Computed values

Q: What does r²SCAN+rVV10 give for CsBiGeI6 [P312]?
A: The average volume per atom is 49.0 Å³ per atom.

Task: estimate the r²SCAN+rVV10 result for Br8CsSbZn2 [No. 148].
Answer: average volume per atom 31.7 Å³ per atom